CdO₆RhSr₂ (P2₁/c) by r²SCAN -> VB1–VB2 splitting in the spin channel of the VBM 0.00 eV
EuGd(PO4)2 (I-4m2) by r²SCAN -> VB1–VB2 splitting in the spin channel of the VBM 0.01 eV, splitting between the highest spin-up and highest spin-down valence states 0.17 eV